Calculated properties

Q: What does DFT (PBEsol) give for one excess B atom in cobalt disilicide (CoSi2) (#225) (kick-out configuration on an Co site) (remark: not checked against measurements; probably only metastable against splitting into two defects)?
A: The formation energy relative to that of B's most stable site (extreme Co-rich limit, where a native defect costs no energy) is 0.58 eV, the formation energy relative to that of B's most stable site (extreme Si-rich limit, where a native defect costs no energy) is 1.43 eV and the formation energy relative to that of B's most stable site (chemical potentials midway between their two extremes) is 1.01 eV.